First-principles data

crystal; space group; theory; result
Ca2AlGe2; C2/m, No. 12; DFT-r2SCAN; "imaginary part of the interband dielectric function at 0.5 eV 25; imaginary part of the interband dielectric function at 0.75 eV 25; imaginary part of the interband dielectric function at 1 eV 18; imaginary part of the interband dielectric function at 1.25 eV 16; imaginary part of the interband dielectric function at 1.5 eV 13; imaginary part of the interband dielectric function at 2 eV 18"
Au6ZnAl; P-6m2, No. 187; DFT-r2SCAN; "imaginary part of the interband dielectric function at 0.5 eV 83; imaginary part of the interband dielectric function at 0.75 eV 52; imaginary part of the interband dielectric function at 1 eV 29; imaginary part of the interband dielectric function at 1.25 eV 11; imaginary part of the interband dielectric function at 1.5 eV 9.1; imaginary part of the interband dielectric function at 2 eV 5.2"
La6ZnSi2; Immm; DFT-r2SCAN; "imaginary part of the interband dielectric function at 3 eV 10; imaginary part of the interband dielectric function at 5 eV 5.6"
FePdPt2; R3m, No. 160; DFT-r2SCAN; "imaginary part of the interband dielectric function at 3 eV 14; imaginary part of the interband dielectric function at 5 eV 5.7"